Task: estimate the r2SCAN+rVV10 result for thallium calcium chloride [Pnma].
Answer: min ω_opt(Γ) 29 1/cm, max. Gamma-point phonon frequency (incl. LO/TO splitting) 309 1/cm and inverse effective dielectric constant (1/ε_∞ − 1/ε_0) 0.225

Q: What does r2SCAN+D4 give for zinc chloride [P42/nmc]?
A: The min ω_opt(Γ) is 36 1/cm, the max. Gamma-point phonon frequency (incl. LO/TO splitting) is 317 1/cm and the smallest principal static dielectric constant is 3.41.

Task: estimate the r2SCAN+rVV10 result for Cl6 Li1 Tl2 Y1 [Fm-3m].
Answer: min ω_opt(Γ) -56 1/cm and max. Gamma-point phonon frequency (incl. LO/TO splitting) 332 1/cm

Task: estimate the DFT-PBEsol result for N2 Ta1 V1 [P-6].
Answer: min ω_opt(Γ) 143 1/cm, ω_max(Γ) without LO-TO splitting 737 1/cm and root mean square phonon frequency ω_rms 480 1/cm

Q: What does DFT-r2SCAN give for Ba1 Cd1 Ge1 [P63/mmc]?
A: The min ω_opt(Γ) is 43 1/cm and the ω_max(Γ) without LO-TO splitting is 174 1/cm.

Q: What does r2SCAN+rVV10 give for As2 K2 Pd1 [Cmcm]?
A: The min ω_opt(Γ) is 46 1/cm and the max. Gamma-point phonon frequency (incl. LO/TO splitting) is 291 1/cm.

Q: What does r2SCAN+rVV10 give for Be1 Cs2 S4 Si1 [C2]?
A: The min ω_opt(Γ) is 47 1/cm and the max. Gamma-point phonon frequency (incl. LO/TO splitting) is 605 1/cm.

Task: estimate the r2SCAN+rVV10 result for lithium metaphosphate [Cc].
Answer: min ω_opt(Γ) 102 1/cm and max. Gamma-point phonon frequency (incl. LO/TO splitting) 1346 1/cm

Q: What does r2SCAN+rVV10 give for Ge2 Pd1 S2 Se2 [P2/m]?
A: The min ω_opt(Γ) is 50 1/cm and the max. Gamma-point phonon frequency (incl. LO/TO splitting) is 392 1/cm.

Q: What does DFT-r2SCAN give for CsTlI4 [I-4]?
A: The min ω_opt(Γ) is 13 1/cm and the ω_max(Γ) without LO-TO splitting is 146 1/cm.

Q: What does r2SCAN+rVV10 give for NaBiMo2O8 [I-4]?
A: The min ω_opt(Γ) is 68 1/cm and the max. Gamma-point phonon frequency (incl. LO/TO splitting) is 904 1/cm.

Q: What does r2SCAN+rVV10 give for Mo1 Na2 O3 S1 [P21/m]?
A: The min ω_opt(Γ) is 49 1/cm and the max. Gamma-point phonon frequency (incl. LO/TO splitting) is 940 1/cm.

Task: estimate the r2SCAN+rVV10 result for Lu1 N6 Sc1 W2 [C2/c].
Answer: min ω_opt(Γ) 66 1/cm and max. Gamma-point phonon frequency (incl. LO/TO splitting) 1062 1/cm

Task: estimate the r2SCAN+rVV10 result for Br4 Cl1 O3 Y1 [P-1].
Answer: min ω_opt(Γ) 40 1/cm and max. Gamma-point phonon frequency (incl. LO/TO splitting) 924 1/cm

Q: What does r2SCAN+rVV10 give for sodium hexafluorophosphate [Fm-3m]?
A: The min ω_opt(Γ) is -50 1/cm and the max. Gamma-point phonon frequency (incl. LO/TO splitting) is 923 1/cm.

Task: estimate the r2SCAN+rVV10 result for half-Heusler HfIrSb.
Answer: min ω_opt(Γ) 166 1/cm and max. Gamma-point phonon frequency (incl. LO/TO splitting) 208 1/cm